Li2SnSe3·7H2O (P-1): theory against experiment

Density. In the lab it is 2.501 g/cm³ (triclinic, calculated from X-ray cell). Calculations give 2.57 g/cm³ with r2SCAN+rVV10.